Calculated properties

We ran HSE on nitrogen substituting for oxygen together with added hydrogen near the amorphous Al2O3/amorphous InGaZn4O7 interface (a-InGaZn4O7 side of interface 1, d = 2.2 Å) (remark: one site in one model; not checked against measurements) and found that its binding energy versus interstitial H 6.9 Å into amorphous InGaZn4O7, positive if bound, n-type limit with EF at the a-InGaZn4O7 CBM is 0.58 eV.